Calculated properties

| Compound | Space group | Case | Method | Remark | Result | experiment |
|---|---|---|---|---|---|---|
| (001) cubic LaB<sub>12</sub> surface | Fm-3m | 3.8 Å thin film | r²SCAN | - | work function Φ 5.0 eV | - |
| (001) monoclinic AgCuF<sub>4</sub> surface | P2<sub>1</sub>/c | 10.6 Å thin film | LDA | - | nearest-neighbor distance averaged over all atoms 1.874 Å; distance between the top and bottom atomic planes of the slab 9.519 Å; minimum nearest-neighbour distance 1.819 Å | - |
| tetragonal SnS<sub>2</sub> | I4<sub>1</sub>/amd | Al incorporated on the Sn sublattice, on 1 of 8 sublattice sites | PBE | - | lattice parameter a 7.391 Å; unit-cell edge length c 10.49 Å; mean dopant-site bond length (CN = 6) 2.463 Å; volume change per atom -2.494 % | - |
| Cs4AgAu3O4 | Fmm2 | Pb substituting for Au (site 1 of 2), 1 in 9 | HSE06@PBE | - | computed largest gap near E<sub>F</sub> 1.692 eV; computed ε(lowest unoccupied) − ε(highest occupied) 0.981 eV; net spin magnetic moment per cell 1 μB; maximum local spin moment 0.142 μB | - |
| WRuIr2O8 | Cmmm | neutral O interstitial, 24-atom cell, from the pure elements | LDA | doubtful: it includes the strain energy of another functional's geometry | formation energy E<sub>f</sub> 1.8 eV | - |
| In2Al2PSb3 | Pmm2 | - | MACE-MPA-0 (machine-learned potential) | - | G<sub>H</sub> 21.99 GPa; Young's modulus (Voigt–Reuss–Hill average) 57.69 GPa | - |
| (11-20) rhombohedral ordered In<sub>0.5</sub>Al<sub>0.5</sub>P<sub>0.5</sub>Sb<sub>0.5</sub> surface | R3m | 8.5 Å thin film | PBEsol | - | surface energy per unit area 0.6 J/m² | - |
| calcite-type GaBO<sub>3</sub> | - | neutral O vacancy defect, vs. pure elements, 40 atoms/cell | PBE | - | formation energy E<sub>f</sub> 5.7 eV | - |
| chalcopyrite AgAlTe<sub>2</sub> | - | - | PBEsol+D3(BJ) | - | computed band gap E<sub>g</sub> 1.4 eV | band gap = 2.27 eV (chalcopyrite, direct) |
| WS<sub>2</sub> | - | sheet | HSE06 | - | ionization energy 6.2 eV | - |
| (11-20) hexagonal TaVN<sub>2</sub> surface | P-6m2 | 4.3 Å thin film | PBEsol | - | total magnetic moment per atom 0.3 μB per atom | - |
| hexagonal ordered W<sub>0.25</sub>Mo<sub>0.75</sub>Te<sub>2</sub> | P-6m2 | neutral Te vacancy defect (site 4 of 4), simulation box of 36 atoms | PBE | - | net spin magnetic moment per cell 0.000 μB; maximum local spin moment 0.000 μB | - |
| (10-10) trigonal Ga<sub>5</sub>AlN<sub>6</sub> surface | P31m | 14.3 Å thin film | r²SCAN | - | surface energy per unit area 2.0 J/m² | - |
| monoclinic SbPO<sub>4</sub> | P2<sub>1</sub>/m | - | PBE+D3 | doubtful: it includes the strain energy of another functional's geometry | formation enthalpy -1.7 eV per atom | - |
| monoclinic ordered W<sub>0.5</sub>Mo<sub>0.5</sub>SSe | Cm | sheet, number of layers: 1 | PBE+D3(BJ) | - | hole effective mass (harmonic mean over directions) 0.535 m₀ | - |
| Cs2Ga2Br3Cl3 | Fmm2 | (110) surface, 15.0 Å film | HSE06 | - | conduction band minimum below the vacuum level 4.2 eV | - |